PET-MAD-S 1.6 (machine-learned potential) gives Sc<sub>2</sub>HfTiIr<sub>3</sub> (Cm, monoclinic) an alloy formation enthalpy from the R-3m parent compounds Sc<sub>2</sub>Hf<sub>2</sub>Ir<sub>3</sub> and Sc<sub>2</sub>Ti<sub>2</sub>Ir<sub>3</sub> of 12.65 meV/atom.